bare Mo(110) slab, reaction Mo(MeCp)(CO)2(NO) → O* + C8H7MoNO2* (Mo(MeCp)(CO)2(NO) = dicarbonyl(methylcyclopentadienyl)(nitrosyl)molybdenum) at a full inhibitor layer of butanethiol (bound by BuSH → C4H9S* + ½ H2; 5.9 per nm²), less one molecule per cell,, cell footprint 1.54 nm² by rev-vdW-DF2//r2SCAN+rVV10 (remark: not checked against measurements; the inhibitors move aside, over an unknown barrier) → reaction energy (from the separated reactants to the adsorbed products) -3.98 eV
the reaction MoH2(Cp)* → MoH(Cp)* + H* on Si-terminated tetragonal MoSi2(112) by r2SCAN+rVV10//rev-vdW-DF2 (remark: this method puts whole depositions too far uphill) → reaction energy (each species adsorbed separately) -1.10 eV
gaseous IrCl by ωB97M(2)//PBE0-D3(BJ) (remark: spin-orbit coupling is treated only roughly) → energy of the broken-symmetry singlet relative to the triplet 32.3 kJ/mol
gas-phase reaction HfCpCl3 + Si(OH)(OSiH3)3 → Hf(OSi(OSiH3)3)Cl3 + CpH, second reactant: a molecular model of a lone silanol; surface modeled: silica by ωB97M-V//ωB97X-D3(BJ) (remark: another of the model's groups binds in the highest saddle, which may lie too low) → Eckart tunneling factor at the highest transition state (100 °C) 3.2, Eckart tunneling factor at the highest transition state (200 °C) 2, Eckart tunneling factor at the highest transition state (300 °C) 1.6, Eckart tunneling factor at the highest transition state (400 °C) 1.4
gaseous ZnMe(O2CH), name: (formato)(methyl)zinc by r2SCAN-D4//ωB97X-D3(BJ) (remark: not checked against measurements) → vertical ionization energy 10.09 eV, adiabatic ionization energy 9.63 eV, adiabatic electron affinity 0.21 eV, anion vertical detachment energy 1.29 eV
Si monovacancy on C54 TiSi₂(111) with Si termination, top atoms shifted to the lowest form found in the cut's own cell, with a the shortest axis and c the longest by DFT-r2SCAN (remark: this method missed its lab check on pure metals' adatoms; its lowest form is 2 × Si vacancy plus Si adatom; a lower path may exist; a lower form of the defect may exist; the path runs obliquely to this direction) → migration barrier (along [-110]) 1.06 eV, activation energy of diffusion, formation plus migration (along [-110], stoichiometric crystal at 300 °C) 1.47 eV, saddle-point energy relative to the unreconstructed defect (along [-110]) 0.85 eV, migration barrier (across [-110]) 1.06 eV, activation energy of diffusion, formation plus migration (across [-110], stoichiometric crystal at 300 °C) 1.47 eV, saddle-point energy relative to the unreconstructed defect (across [-110]) 0.85 eV
low-density amorphous InGaZnO₄ (5.24 g/cm³), O atom (bonded to 1 In, 1 Ga and 1 Zn; 3.02 Å from the defect) at an O vacancy (charge +2; the missing O was bonded to 2 In and 1 Ga; nearest metals In at 2.4 Å, Ga at 2.5 Å, In at 2.6 Å, Ga at 3.2 Å and In at 3.4 Å) by DFT-r2SCAN (remark: not checked against measurements; a learned potential made the glass; without the cell's charged background, about 0.2 eV higher per unit of positive charge; with the core hole its sign may differ) → initial-state O 1s binding-energy shift (relative to its element's mean in the defect-free film) 0.68 eV, initial-state O 1s binding-energy shift (relative to the same atom without the defect) 0.81 eV
P21/c Hf₀.₅Zr₀.₅O₂ with 12.5% of the cations replaced by Bi, charge-balanced by O vacancies at 3.12% site concentration, unstressed, disorder represented by a single Hf₁₄Zr₁₄Bi₄O₆₂ quasirandom cell by r2SCAN+rVV10 (remark: not checked against measurements) → shortest edge of the pseudocubic cell 5.181 Å, middle edge of the pseudocubic cell 5.208 Å, longest edge of the pseudocubic cell 5.405 Å
*RhCl(PF₃)₂ + *B → *Rh(PF₃)₂ + *BCl on Rh(111) by rev-vdW-DF2 (remark: this method puts whole depositions too far uphill) → reaction energy (each species adsorbed separately) -0.30 eV
amorphous SiO₂ with 4.1×10¹⁴ OH/cm², reaction O-H* + O-WCl4* → (O)2WCl3* + HCl (later ligand exchange; following O-H* + WCl5 → O-WCl4* + HCl; the grafted W is bonded to one O and one OH of the surface), cell cross-section 1.45 nm² parallel to the surface by HSE06-D3(BJ)//r2SCAN+rVV10 with a ωB97M-V cluster correction (remark: r2SCAN+rVV10 missed its lab check on barriers; a higher saddle may lie on the way; a lower path may exist; one patch of a glass that a learned potential made) → activation barrier 0.77 eV, reverse barrier (from the adsorbed products) 0.15 eV, overall barrier (largest rise from any state to a later one, desorption included) 0.97 eV
P substituting for Al at the metastable form of the coincidence interface of RuAl(110) with O-terminated α-quartz SiO2(0001), 1.26 nm² of interface per solute atom, surface cell ratio 10:6, relative rotation 0°, residual SiO₂ strain 1.1% / -1% by RPBE (remark: not checked against measurements; an idealized interface, with no sites tried inside the SiO2; the partner has distorted; the clean interface may be only metastable; the host has moments that may be an artifact; the interface was relaxed in a higher electronic state) → segregation energy from a substitutional site in bulk RuAl (negative if bound) (most stable site) -0.51 eV
tetragonal (P42/nmc) Hf0.5Zr0.5O2 with V on 12.5% of the cation sites and compensating vacancies on 3.12% of the cation sites, stress-free, one quasi-random Zr14Hf13V4O64 cell by DFT-PBEsol (remark: the same calculation in r2SCAN+rVV10 missed its lab check; the tetragonal cell is distorted, and is tetragonal only on average) → energy relative to the polar Pca21 phase -24.9 meV per formula unit
zincblende BP, substitutional H on the P site (H_P), charge-neutral defect, H displaced from the lattice site after relaxation by PBEsol (partly with r2SCAN force constants) + T-matrix and Boltzmann transport (remark: the same calculation in r2SCAN missed its lab check; from a small supercell, whose images affect the defect strongly) → lattice thermal conductivity at 300 K (1e17 defects/cm³) 492 W/(m K), lattice thermal conductivity at 300 K (1e18 defects/cm³) 467 W/(m K), lattice thermal conductivity at 300 K (1e19 defects/cm³) 342 W/(m K), lattice thermal conductivity at 300 K (1e20 defects/cm³) 149 W/(m K), lattice thermal conductivity at 300 K (1e21 defects/cm³) 48.4 W/(m K)
ScRu2 in P63/mmc by LAK (remark: not checked against measurements) → Fermi surface area summed over both spins 29.7 Å⁻², mean Fermi velocity 3.48 ×10⁵ m/s, density of states at the Fermi level 1.02 states/(eV atom)
*CCCHCHCHO → *CHCHCHCC + *O over Cu(111) by rev-vdW-DF2 (remark: not checked against measurements) → reaction energy (each species adsorbed separately) 0.59 eV
Ir(cyclo[CCH2CH2CHCHCH2CH2CH])(EtCp) adsorbed on Ir(111) by RPBE//rev-vdW-DF2 (remark: the same calculation in rev-vdW-DF2 missed its lab check) → formation energy (against Ir(s), CH4(g) and H2(g)) 17.40 eV
gas-phase reaction AlMeCl2(SMe2) → AlMeCl2 + Me2S by a collision-limit estimate on PBE0-D3(BJ) (remark: not checked against measurements) → log10 of an upper bound on the high-pressure rate constant in s⁻¹ (200 °C) 6.1, log10 of an upper bound on the high-pressure rate constant in s⁻¹ (300 °C) 8.1, log10 of an upper bound on the high-pressure rate constant in s⁻¹ (400 °C) 9.6
diamond cubic Si, H–Sn defect pair (Hᵢ–Sn_Si), charge 0, spin 1/2, about C3v symmetry, nucleus: Si with 3 Si at 2.34 to 2.35 Å and 1 Sn at 2.55 Å, 2.55 Å from the atom with the most spin, mean of 3 alike by PBEsol on HSE06 geometries (remark: this charge is never the stable one; sensitive to the k-mesh; the isotropic part lacks core polarization) → isotropic ²⁹Si hyperfine coupling a -2.76 MHz, axial ²⁹Si hyperfine coupling b (A∥ = a + 2b) -3.30 MHz
AlN in P6₃mc, no. 186, Y on Al's site at the I2 stacking fault on (0001), net charge 0 e by DFT-r2SCAN → Bader charge of Y (on the site nearest the fault plane) 1.95 e, distance from Y to its nearest atom (on the site nearest the fault plane) 2.159 Å, Bader charge of Y (far from the fault) 1.97 e, distance from Y to its nearest atom (far from the fault) 2.159 Å, relaxation volume (far from the fault) 12.8 Å³
elementary step Ta(CH₃O)₃(NH₃)* → Ta(CH₃OH)(CH₃O)₂(NH₂)* on the N termination of ε-TaN(101̄1) by r2SCAN+rVV10//rev-vdW-DF2 (remark: this method puts whole depositions too far uphill) → reaction energy (each species adsorbed separately) 0.45 eV
a-Si₃N₄ with 4.3 NH₂/nm² and 4.3 NH/nm², reaction N-H* + SnCl4 → N-SnCl3* + HCl, cell footprint 1.16 nm² by optB88-vdW//r2SCAN+rVV10 (remark: not checked against measurements; its edge-sharing tetrahedra may be unusually reactive; one patch of a glass that a learned potential made; the slab has a lower form) → reaction energy (from the separated reactants to the adsorbed products) -0.84 eV, reaction energy (from the separated reactants to the separated products) -0.40 eV, desorption energy of the gaseous product 0.44 eV
*CH₃CHC(O)CHC + *O → *CH₃CC(O)CHC + *OH on Ru(0001) by r2SCAN+rVV10//rev-vdW-DF2 (remark: the same calculation in rev-vdW-DF2 missed its lab check) → activation barrier from the separately adsorbed reactants 1.92 eV
gas-phase protolysis Ni(CH2CHCH2)Cp + HCOOH → Ni(CH2CHCH2)(HCOO) + CpH by ωB97M-V//ωB97X-D3(BJ) (remark: this method missed its lab check on activation energies; part of the path wasn't followed, so the barrier may be higher) → activation enthalpy at 298 K (from separated reactants, singlet path) 59.1 kJ/mol
noncentrosymmetric orthorhombic Pca2₁ polymorph of Hf₀.₅Zr₀.₅O₂, (011) layer strained biaxially by -2%, random alloy modelled by a single Hf₁₆Zr₁₆O₆₄ SQS, no domain walls, long axis as 1 and polarization direction as 3, fluorite taken as the nonpolar reference by DFT-r2SCAN (remark: not checked against measurements) → elastic constant C11 440 GPa, elastic constant C22 436 GPa, elastic constant C33 414 GPa, elastic constant C23 146 GPa, elastic constant C13 138 GPa, elastic constant C12 178 GPa
Mo2N in I41/amd by PBEsol on rescaled r2SCAN geometries (remark: not checked against measurements) → bulk ballistic conductance per area at 300 K (along [010]) 0.954 ×10¹⁵ S/m²
the reaction SiHI3* → SiI3* + H* on Si-terminated NiSi2(111) by r2SCAN+rVV10//rev-vdW-DF2 (remark: the same calculation in rev-vdW-DF2 missed its lab check) → activation barrier from the adsorbed reactant 0.59 eV, energy of the transition state relative to the gas-phase reactant -0.10 eV
breakup of the free negative ion IrCl(OH)⁻ into Ir(OH) and Cl⁻ fragments by ωB97M-V//ωB97X-D3(BJ) (remark: not checked against measurements) → dissociation energy at 0 K 2.89 eV
a free-standing (111) film of 2 cation layers cut from polar orthorhombic (Pca21) HfO2, polar axis c, with 4 H2O taken up on each face and 1 × (H⁺ taken off on the positive face and H⁺ added on the negative face) per 45 Å² cell by r2SCAN on r2SCAN+rVV10 geometries (remark: not checked against measurements) → surface energy (mean of both faces, relative to the crystal and free H2O at 0 K) -0.3 J/m², energy relative to the bulk monoclinic (P21/c) phase and free H2O at 0 K -155.8 meV per cation, energy of the crystal that it was cut from relative to the bulk monoclinic (P21/c) phase 61.7 meV per cation, energy change from the bare film (per cell, taking up H2O, negative if favorable) -9.380 eV
cubic Y₂O₃, substitutional Si on the Y site (Si_Y), +1 charge state, on the yttrium site with 6 oxygen neighbors between 2.25 and 2.33 Å by DFT-r2SCAN → Bader charge of Y (mean over 2 atoms 4.0 Å from the defect's centre) 2.19 e
monoclinic Ga₂O₃, O–Al defect pair (Oᵢ–Al_Ga), charge +1, spin 1/2, on the Ga site with 6 O at a mean 2.00 Å, about C1 symmetry, nucleus: O with 3 Ga at 1.79 to 1.92 Å, 3.55 Å from the atom with the most spin by PBEsol on HSE06 geometries → isotropic ¹⁷O hyperfine coupling a -1.77 MHz, axial ¹⁷O hyperfine coupling b (A∥ = a + 2b) -3.87 MHz, quadrupole coupling eQVzz/h of ¹⁷O 6.58 MHz, net spin on the atom (in its Voronoi cell) 0.022 electrons
non-crystalline Zr₂Al₂O₇, across 5 models of 110 atoms each by PBE0-D3(BJ) on r2SCAN+rVV10 geometries (remark: a learned potential made the glass) → calculated median gap at Γ with tail states 5.84 eV
HfO₂:Ce (Pca2₁, Ce on 25% of cation sites), zero stress, single Hf₂₄Ce₈O₆₄ SQS, lowest-energy unconstrained switching path found, 32 f.u. reversed by HSE06 on r2SCAN+rVV10 geometries (remark: not checked against measurements) → switching barrier 19.8 meV per formula unit